Computed values

## nevskite (BiSe) [P-3m1], -2.4% biaxial strain in the (0001) plane
LDA results
E$_{strained}$ − E$_{unstrained}$: 8.504 meV/atom
avg. in-plane stress (+ = tension): -1.887 GPa

## Cr$_{2}$MoSi$_{6}$ [C222], +1% equibiaxial strain in (010)
MACE-MPA-0+D3(BJ) (machine-learned potential) results
E$_{strained}$ − E$_{unstrained}$: 4.101 meV/atom
avg. in-plane stress (+ = tension): 5.245 GPa

## Al$_{2}$CuIrSc$_{4}$ [R$\bar{3}$m], -1% equibiaxial strain in (0001)
SevenNet-0 (machine-learned potential) results
E$_{strained}$ − E$_{unstrained}$: 1.482 meV/atom
avg. in-plane stress (+ = tension): -1.298 GPa

## AlInAsSb [R3m], -2.4% equibiaxial strain in (0001)
PET-OMAD-S (machine-learned potential) results
E$_{strained}$ − E$_{unstrained}$: 11.75 meV/atom
avg. in-plane stress (+ = tension): -2.851 GPa

## GaScYN$_{3}$ [P3m1], -3% equibiaxial strain in (0001)
PBE results
E$_{strained}$ − E$_{unstrained}$: 29.92 meV/atom
avg. in-plane stress (+ = tension): -13.82 GPa

## Sn$_{4}$PbTe$_{5}$ [I4/mmm], under uniaxial strain of +3% in the [100] direction, other dimensions fixed
PBEsol results
E$_{strained}$ − E$_{unstrained}$: 7.109 meV/atom
σ (uniaxial, tension positive): 2.352 GPa

## B11 TiAg [P4/nmm], +1.5% uniaxial strain along [001]
EAM (force field) results
E$_{strained}$ − E$_{unstrained}$: 0.558 meV/atom
σ (uniaxial, tension positive): 0.662 GPa

## 19H-carborundum, -2.4% equibiaxial strain in (0001)
PBE results
E$_{strained}$ − E$_{unstrained}$: 23.27 meV/atom
avg. in-plane stress (+ = tension): -15.41 GPa

## BST 50/50 [P4/mmm], uniaxial strain ∥ [100]: -1.2%
r2SCAN results
E$_{strained}$ − E$_{unstrained}$: 1.713 meV/atom
σ (uniaxial, tension positive): -3.724 GPa

## Sn₅SSeTe₃ [No. 107], under biaxial strain of +1% in the (110) plane
PBE results
E$_{strained}$ − E$_{unstrained}$: 1.577 meV/atom
avg. in-plane stress (+ = tension): 0.814 GPa

## SnNCl [P3m1], uniaxial strain ∥ [1$\bar{1}$00]: -3%
PBE+D3(BJ) results
E$_{strained}$ − E$_{unstrained}$: 5.192 meV/atom
σ (uniaxial, tension positive): -3.221 GPa

## Al$_{4}$TeSe$_{2}$S, freestanding sheet, biaxial strain ε$_{∥}$ = +3%
LDA results
E$_{strained}$ − E$_{unstrained}$: 14.34 meV/atom
mean normal membrane stress (tension positive): 2.462 N/m

## Sc$_{2}$H$_{3}$P$_{3}$O$_{9}$ [P6$_{3}$/m], +1.2% equibiaxial strain in (0001)
PBE results
E$_{strained}$ − E$_{unstrained}$: 0.383 meV/atom
avg. in-plane stress (+ = tension): 0.399 GPa

## MnAl2O4 spinel [Fd-3m], -0.8% biaxial strain in the (001) plane
SevenNet-0 (machine-learned potential) results
E$_{strained}$ − E$_{unstrained}$: 0.791 meV/atom
avg. in-plane stress (+ = tension): -1.559 GPa

## antimony(III) iodide, freestanding sheet, biaxial strain ε$_{∥}$ = +0.8%
LDA results
E$_{strained}$ − E$_{unstrained}$: 0.562 meV/atom
mean normal membrane stress (tension positive): 0.186 N/m

## Zn$_{4}$Se$_{3}$Te [Cm], uniaxial strain ∥ [010]: +2%
PBE results
E$_{strained}$ − E$_{unstrained}$: 1.993 meV/atom
σ (uniaxial, tension positive): 1.329 GPa

## TaNbP$_{2}$ [P$\bar{6}$m2], uniaxial strain ∥ [1$\bar{1}$00]: -2%
PET-OMAD-S (machine-learned potential) results
E$_{strained}$ − E$_{unstrained}$: 3.552 meV/atom
σ (uniaxial, tension positive): -3.741 GPa

## In$_2$GaAlO$_6$ [P-6m2], (11-20)-plane biaxial strain: -1%
PBEsol results
E$_{strained}$ − E$_{unstrained}$: 2.172 meV/atom
avg. in-plane stress (+ = tension): -2.832 GPa

## Co$_{3}$Fe [P4/mmm], +1% equibiaxial strain in (100)
MEAM (force field) results
E$_{strained}$ − E$_{unstrained}$: 2.969 meV/atom
avg. in-plane stress (+ = tension): 3.892 GPa

## macedonite (lead(II) titanate), +3% biaxial strain in (110), no Poisson relaxation
PET-MAD-S 1.6 (machine-learned potential) results
E$_{strained}$ − E$_{unstrained}$: 13.81 meV/atom
avg. in-plane stress (+ = tension): 5.242 GPa

## europium monotelluride [Fm$\bar{3}$m], uniaxial strain ∥ [111]: -1%
PET-OMat-S (machine-learned potential) results
E$_{strained}$ − E$_{unstrained}$: 0.445 meV/atom
σ (uniaxial, tension positive): -0.391 GPa

## Na6LiAgS4 [C2/m], +2% biaxial strain in the (010) plane, other dimensions held
PET-OMat-S (machine-learned potential) results
E$_{strained}$ − E$_{unstrained}$: 3.936 meV/atom
avg. in-plane stress (+ = tension): 1.282 GPa

## silicon monophosphide, freestanding sheet, biaxial strain ε$_{∥}$ = -2%
PET-OMat-S (machine-learned potential) results
E$_{strained}$ − E$_{unstrained}$: 8.364 meV/atom
mean normal membrane stress (tension positive): -2.317 N/m

## NiTiSi$_{2}$ [P4/mmm], +0.75% equibiaxial strain in (010)
SevenNet-l3i5 (machine-learned potential) results
E$_{strained}$ − E$_{unstrained}$: 0.834 meV/atom
avg. in-plane stress (+ = tension): 1.359 GPa